Mo2Re2S5Te3 (Pm), neutral Re vacancy (4-fold site), 48-atom cell
functional: optB88-vdW
mean density of states in a window of roughly ±0.4 eV centred on E_F: 0.364 states/eV per atom

Al4Zr2C5 (R-3m)
functional: r2SCAN meta-GGA
mean density of states in a window of roughly ±0.4 eV centred on E_F: 0.152 states/eV per atom

Ni4CoMnMg2N2 (I4/mmm, tetragonal)
functional: PBEsol+SOC
remark: not the ground state
mean density of states in a window of roughly ±0.4 eV centred on E_F: 0.731 states/eV per atom
largest single-site spin moment (m_max): 2.677 μB
magnitude of the largest atomic orbital magnetic moment: 0.081 μB

Ge4Si11C (Cm, monoclinic), neutral missing silicon atom (site 3 of 11), 32-site supercell
functional: DFT (PBEsol)
mean density of states in a window of roughly ±0.4 eV centred on E_F: 0.167 states/eV per atom